Simulation summary

Task: estimate the transition-state theory on optB88-vdW//r2SCAN+rVV10 result for the reaction C5H7O2* + H2 → Hacac + H* at a full inhibitor layer of acetylacetone (enol) (bound by Hacac + OH* → C5H7O2* + H2O; 3.6 per nm²) on OH-terminated amorphous Al₂O₃ (7.2 OH nm⁻²) (supercell area 1.11 nm², p_gas = 10 Pa) (remark: r2SCAN+rVV10 missed its lab check on layers' densities and losses; one patch of a glass that a learned potential made; the slab has a lower form).
Answer: Arrhenius activation energy of the reaction from the adsorbed state (250 °C) 1.88 eV, log10 of the rate constant of the reaction from the adsorbed state in s⁻¹ (250 °C) -6.9, log10 of the reverse rate constant in s⁻¹ (250 °C) 12.3 and log10 of the reaction probability per collision (250 °C) -19.7

Q: What does transition-state theory on HSE06-D3(BJ)//r2SCAN+rVV10 give for the reaction O-H* + HfCp(OMe)3 → O-Hf(C5H5)(OMe)2* + MeOH (HfCp(OMe)3 = (cyclopentadienyl)trimethoxohafnium) on amorphous SiO2 with 4.1 OH per nm² (1.45 nm² cell, gas at 10 Pa) (remark: r2SCAN+rVV10 missed its lab check on sticking probabilities; one patch of a glass that a learned potential made; the slab has a lower form)?
A: The Arrhenius activation energy of the reaction from the adsorbed state (250 °C) is 0.33 eV, the log10 of the rate constant of the reaction from the adsorbed state in s⁻¹ (250 °C) is 9.4, the log10 of the reverse rate constant in s⁻¹ (250 °C) is 6.8 and the log10 of the reaction probability per collision (250 °C) is 0.0.